{"compound": "isolated Sb adatom on clean β-Mo2N(001)", "method": "r²SCAN+rVV10", "remark": "this method missed its lab check on barriers; the slab's magnetism may be an artefact", "ΔE_hop, easy direction [eV]": 1.811}
{"compound": "OSG (SiCOH) with a Si-CH2-Si to Si-O-Si ratio of 1:3 (Si32C16O48H32 cell)", "system": "reaction Si-O + CH3OH → Si-OCH3 + H-O of one molecule with one Si-O bond, unreacted molecule next to one representative bond, d(Si–O) = 1.62 Å, ∠Si–O–Si = 133°, attacked Si bound to 3 O + 1 C, leaving O to 2 Si", "method": "r²SCAN+rVV10", "remark": "the glass is a bond-switching model", "net charge on the attacked Si by Bader partitioning [e]": 3.15, "Bader effective charge of the departing O atom [e]": -1.64, "q_Bader(O of the molecule) [e]": -1.19, "Bader charge on the transferred H atom [e]": 0.61}
{"compound": "β-gallia", "system": "Pb_Ga, 6-fold O-coordinated Ga site, mean distance 2.00 Å, total magnetic moment 1 μB for q = 0 and 0 μB for q = -1", "method": "DD-r²SCAN", "remark": "one charge is never the lowest (negative U); such values missed their lab check", "vertical transition energy for radiative electron capture, initial charge state 0 [eV]": 0.38, "Franck-Condon photoionization energy for electron release from charge -1 [eV]": 2.67}
{"compound": "amorphous gallium zinc oxide with an atomic Ga:Zn ratio of 1:2", "system": "Ga atom (bonded to 6 O; 2.79 Å from the defect) at interstitial H (charge +1; as a hydroxyl; nearest metals Ga at 2.5 Å, Zn at 2.6 Å, Zn at 2.7 Å, Ga at 2.8 Å and Zn at 3.0 Å)", "method": "HSE06 on r²SCAN geometries", "remark": "such values missed their lab check; a learned potential made the glass; includes a lasting rearrangement of the glass", "⁷¹Ga quadrupolar coupling constant C_Q [MHz]": 9.6}
{"compound": "diamond(100) slab with Cl surface coverage of 15.8 atoms per square nanometre, built from the bare (2×1) surface with symmetric dimers", "system": "1.01 nm² surface cell", "method": "HSE06//r²SCAN+rVV10", "remark": "a rebuilt layer, which a real surface needn't reach; r2SCAN+rVV10 missed its lab check on level shifts; r2SCAN+rVV10's magnetism here may be an artefact", "vacuum-level shift ΔE_vac from the unmodified surface, with the slab-interior potential as reference [eV]": 0.30}
{"compound": "cleavage by aqueous HF of the Sn–N bond in a Sn(OH)3-NHSn(OH)3 cluster modeling the oxidized surface of tin nitride", "system": "3 extra explicit H2O, [etchant] = 1 M, incoming ligand coordinates to the metal first", "method": "LC-ωPBE-D3(BJ)/SMD//B3LYP-D4", "remark": "this method missed its lab check; includes the metal's uptake of water; the metal may hold too few waters; forms with a further bridge, which can be much lower, were left out", "Gibbs energy with respect to the infinitely separated reactants of the intermediate with the bond intact and a new group other than water coordinated to the metal at 25 °C [kJ mol⁻¹]": -129.0, "relative Gibbs energy of TS2 (Sn-N cleavage and H transfer, 25 °C, separated reactants = 0) [kJ mol⁻¹]": -57.3, "ΔGPC relative to isolated reactants (T = 25 °C) [kJ mol⁻¹]": -136.2}
{"compound": "rearranged form of amorphous HfO2 with F, then modified (added HF: 3.3 per nm²)", "system": "recoil ejection of OH from the surface, entire OH fragment knocked perpendicularly away from the surface, initially held by 3 O–Hf bonds with its O atom 3.07 Å lower than the highest atom, lateral cell area 1.19 nm², 0 K", "method": "r2SCAN", "remark": "not checked against measurements; a learned potential made the glass", "rigid separation energy of neutral OH from the surface (no atoms relaxed) [eV]": 6.71}
{"compound": "amorphous In-Ga-Zn-O (In:Ga:Zn = 5:1:6)", "system": "O atom (bonded to 1 In, 1 Ga and 2 Zn; 2.68 Å from the defect) at an O vacancy holding one H (charge -1; as H on metal; the missing O was bonded to 2 In and 2 Zn; nearest metals Zn at 1.8 Å, In at 1.9 Å, In at 1.9 Å, Zn at 2.5 Å and Zn at 3.1 Å)", "method": "r2SCAN", "remark": "not checked against measurements; a learned potential made the glass; the structure isn't a minimum in HSE06; metals trap two of the electrons, and in HSE06 such forms are almost never as stable as charge +1; without the cell's charged background, about 0.2 eV higher per unit of positive charge; with the core hole its sign may differ", "ΔEB(O 1s, initial state) with respect to the pristine-film O average [eV]": 0.71, "initial-state oxygen 1s core-electron binding energy minus that of the same atom without the defect [eV]": 0.33}
{"compound": "Σ3 (112)/[1-10] symmetric tilt boundary in face-centred cubic Ir", "system": "uniaxially strained along the GB normal at 0 K with no lateral relaxation, 32-site bicrystal, minimum width 2.7 Å, GB spacing 13 Å", "method": "RPBE", "remark": "not checked against measurements", "Δσ_ITS relative to the perfect crystal pulled along the same direction in its primitive cell [%]": -27.1}
{"compound": "amorphous In-Ga-Zn-O (In:Ga:Zn = 3:1:1)", "system": "O atom (bonded to 1 In, 1 Ga and 2 Zn; 2.49 Å from the defect) at an O vacancy holding one H (charge +1; as H on metal; the missing O was bonded to 3 In; nearest metals In at 2.0 Å, In at 2.1 Å, In at 2.3 Å, Zn at 2.8 Å and Ga at 3.3 Å)", "method": "HSE06 on r²SCAN geometries", "remark": "such values missed their lab check; a learned potential made the glass; includes a lasting rearrangement of the glass", "oxygen-17 quadrupolar coupling C_Q [MHz]": 2.61}
{"compound": "the reaction ScCl3* + Si* → ScCl2* + SiCl* on Sc/Si-terminated ScSi(010) (axes c < a < b)", "method": "RPBE//rev-vdW-DF2", "remark": "close to its periodic image, so may depend on the cell's size", "activation barrier with respect to the separately adsorbed reactants [eV]": 2.69}
{"compound": "cleavage of H2O* into OH* and H* on the (10-15) face of ruthenium predosed with 1.2 chd per square nanometre", "system": "1.69 nm² cell, chd: 1,3-cyclohexadiene", "method": "rev-vdW-DF2", "remark": "this method missed its lab check on clean surfaces' barriers; the clean surface's cell may differ in width", "transition-state energy relative to that on the clean surface, both referenced to the gas phase [eV]": 0.26}
{"compound": "unmodified rhodium (111)", "system": "ordered monolayer of the phosphonic acid C18H39O3P (R-PO(OH)2 → RPO3H* + ½ H2, R = octadecyl), grafting density 4.02 molecules/nm², 1 per simulation cell", "method": "rev-vdW-DF2", "remark": "this kind of calculation missed its lab check; such tilts were far too large", "tilt angle of the tails relative to the surface normal [°]": 46}
{"compound": "TiO2(001) (anatase, hydroxylated, terminal OH at 4.7 nm⁻²)", "system": "C atom (in C4H8O; bonded to 2 H and 2 C; one of 2 alike) of reacted butanal (turned into C4H9O2 (with OH from the slab, on Ti)), coverage = 0.78/nm2", "method": "r²SCAN ΔSCF on r²SCAN+rVV10 geometries", "remark": "not checked against measurements; the real surface's full reconstruction is left out; other products may be lower", "core-level C 1s binding-energy shift (relative to C bonded to 2 H and 2 C in gaseous butanal, a mean over 2 such atoms) [eV]": -0.98, "initial-state part of the C 1s shift (relative to C bonded to 2 H and 2 C in gaseous butanal, a mean over 2 such atoms) [eV]": 0.11, "final-state (screening) part of the C 1s shift (relative to C bonded to 2 H and 2 C in gaseous butanal, a mean over 2 such atoms) [eV]": -1.09}
{"compound": "dissociation of adsorbed SiBr3CH3 into adsorbed SiBr3 and CH3 on Si-terminated ZrSi2(021) (lattice parameters c < a < b)", "method": "harmonic transition-state theory on RPBE//rev-vdW-DF2", "remark": "only an estimate, as no saddle converged; further bonds break past the saddle", "log₁₀(k_−1/s⁻¹), reverse step, per site with θ = 1 for each reacting adsorbate, T = 300 °C": -8.9, "log10 of the reactive sticking probability at 300 °C": -22.8}
{"compound": "HfSiO4", "space_group": "I41/amd", "system": "B on Si's site next to a vacancy of O, charge 0, spin 1/2, about Cs symmetry", "method": "PBEsol on HSE06 geometries", "net unpaired spin on all boron atoms combined [electrons]": 0.08, "net unpaired spin on all hafnium atoms combined [electrons]": 0.59, "net unpaired spin on all oxygen atoms combined [electrons]": 0.32, "net unpaired spin on all silicon atoms combined [electrons]": 0.01}
{"compound": "diamond-cubic germanium", "space_group": "Fd-3m", "system": "nearest-neighbor Ga_Ge–N_Ge pair, at the measured lattice, charge -1, spin 1/2, about C3v symmetry, nucleus: Ga with 1 N at 2.14 Å and 3 Ge at 2.48 Å, part of the defect, 3.4 Å from the atom with the most spin", "method": "DD-PBE0 on HSE06 geometries", "remark": "the cell is far too small for this state; sensitive to the k-mesh", "spin density integrated over the atom's Voronoi cell [electrons]": 0.021}
{"compound": "amorphous In-Ga-Zn-O (In:Ga:Zn = 1:3:2)", "system": "O atom (bonded to 1 In, 1 Ga and 2 Zn; 3.49 Å from the defect) at interstitial H (charge -1; as H on metal; nearest metals Zn at 1.8 Å, In at 2.0 Å, Zn at 2.0 Å, Ga at 3.1 Å and Zn at 3.6 Å)", "method": "HSE06 on r²SCAN geometries", "remark": "such values missed their lab check; a learned potential made the glass; usually not the lowest form at this charge; includes a lasting rearrangement of the glass", "oxygen-17 quadrupolar coupling C_Q [MHz]": 3.42}
{"compound": "hydroxylated m-ZrO2(001) slab with 7.5 bridge-bonded OH per nm² of surface", "system": "surface Zr atom (bonded to 6 O, and to O of the adsorbate; 1.1 Å below the adsorbate-free surface's top heavy atom) beside the adsorbed product of the step O-Hf(C5H5)(NMe2)2* + H2O → O-Hf(C5H5)(NMe2)(OH)* + HNMe2 (earlier: HfCp(NMe2)3 binds at O-H and loses NMe2 as HNMe2), coverage = 0.93/nm2", "method": "r²SCAN ΔSCF on r²SCAN+rVV10 geometries", "remark": "its lab check passed, but had no case like this; its calibration, in a metal, may not carry over; the product may have lower forms; less sure, as electrons probably drifted into a level that the hole pulls down; less sure for a transition metal in a compound", "Zr 3d5/2 core ionization energy (relative to the vacuum level of the surface with no adsorbate, calibrated using one experimental peak) [eV]": 186.41}
{"compound": "InN", "space_group": "P63mc", "system": "wurtzite structure, in tension along [2-1-10], other stresses relaxed", "method": "PBEsol", "true tensile stress at 1% strain [GPa]": 1.50, "true tensile stress at 2.5% strain [GPa]": 3.68, "true tensile stress at 5% strain [GPa]": 7.08, "true tensile stress at 7.5% strain [GPa]": 10.2, "true tensile stress at 10% strain [GPa]": 13.0, "true tensile stress at 12.5% strain [GPa]": 15.5}
{"compound": "Ta", "space_group": "Im-3m", "system": "S trapped at a vacancy, S next to 5 Ta, including the vacancy's formation, S taken from H2S with release of H2", "method": "RPBE on rescaled r²SCAN geometries", "remark": "not checked against measurements", "E_sol (no ZPE) [eV]": 0.63, "heat of solution with the ZPE correction calculated in r2SCAN [eV]": 0.54}
{"compound": "amorphous In-Ga-Zn-O (In:Ga:Zn = 1:4:1)", "system": "O atom (neighbours Ga at 1.84 Å (which has 4 O), Ga at 1.89 Å (4 O), Zn at 1.96 Å (4 O)), undefected host, quenched structure no. 7, broadening width 1 eV, energies corrected to reproduce the experimental peak in ZnO", "method": "r²SCAN with a full core hole", "remark": "such values missed their lab check; a learned potential made the glass", "O K-edge absorption onset at a cross section of 0.25 Mb [eV]": 532.45, "centre of gravity of the oxygen K-edge X-ray absorption spectrum over 528–548 eV [eV]": 538.60, "O K-edge XAS peak position (1st of 3 peaks) [eV]": 536.2, "O K-edge absorption peak energy (2nd of 3 peaks) [eV]": 537.9, "O K-edge absorption peak energy (3rd of 3 peaks) [eV]": 542.9}
{"compound": "conversion of adsorbed N2H4 to 2 NH2 adsorbates on acac/Mo(110) at a surface ligand density of 2.3 nm⁻²", "system": "1.75 nm² cell, acac: acetylacetonate", "method": "optB88-vdW//rev-vdW-DF2", "remark": "the same calculation in rev-vdW-DF2 missed its lab check on clean surfaces' barriers; the layer has a lower arrangement that the search missed; the clean surface's cell may differ in width", "transition-state energy relative to that on the clean surface, both referenced to the gas phase [eV]": 0.04}
{"compound": "layered hexagonal (held flat) GaN with Mg on 8.33% of the cation sites and Ti on 8.33% of the cation sites", "system": "clamped to the wurtzite phase's (0001) plane at 0% biaxial strain, one quasi-random Ga40Mg4Ti4N48 cell", "method": "PBEsol", "remark": "not checked against measurements", "energy referenced to the wurtzite film [meV per formula unit]": 432.0}